Computed values

Mo8B3 (P4), (112) slab; r2SCAN; surface energy: 3.1 J/m²
NiCu3Ga4Al4 (R3m); r2SCAN; width of the hyperbolic range of photon energy: 0.00 eV; chroma C*: 4; lightness L*: 83; redness a*: 4; yellowness b*: 0.0; least plasma energy over polarisations: 4.49 eV
InRh3S6 (I4_1/amd), temperature: 900, bands: hse06, carriers: holes, doping: 19; AMSET without the carriers' screening of phonons (r2SCAN's bands fitted to HSE06's, with spin-orbit coupling); mobility of holes at 900 K by AMSET: 4 cm²/(V s); mobility of holes at 900 K by AMSET along the second-best axis: 4 cm²/(V s); share of polar phonons in the pure crystal's scattering of holes at 900 K: 94 %; rate at which polar phonons scatter holes in the pure crystal at 900 K: 82.0 per ps; mobility with 10¹⁹ holes per cm³ at 900 K by AMSET: 3 cm²/(V s); conductivity with 10¹⁹ holes per cm³ at 900 K by AMSET: 4 S/cm
ZnBe5Te6 (P3m1), (11-20) slab; r2SCAN; surface energy: 0.4 J/m²
TaWGe (P-62m); r2SCAN; density: 15.20 g/cm³; cohesive energy: 6.76 eV/atom; states at Fermi level: 0.282 per eV per atom
SnSiO4 (Cmcm); r2SCAN; density: 4.96 g/cm³; energy above competing phases: 118 meV/atom; cohesive energy: 5.54 eV/atom
ZrB12 (Fm-3m); anisotropic Eliashberg theory in PBEsol; superconducting temperature by anisotropic Eliashberg theory: 3.0 K [measured: superconducting temperature = 5.82 K]
Ag4Zn (I4/m); PBEsol, Reuss's bound at 300 K; Reuss bulk modulus at 300 K by PBEsol: 107.1 GPa
KCu2Au3 (P6/mmm); r2SCAN; shear modulus: 33 GPa; Young's modulus: 87 GPa
Ag2HgZn2 (I4/mmm); r2SCAN+rVV10; formation energy: 0.0 eV per atom
GeSi2O6 (P212121); r2SCAN; formation energy: -2.6 eV per atom
Ta8MoGa2Sn (C2/c), (100) slab; r2SCAN; surface energy: 2.1 J/m²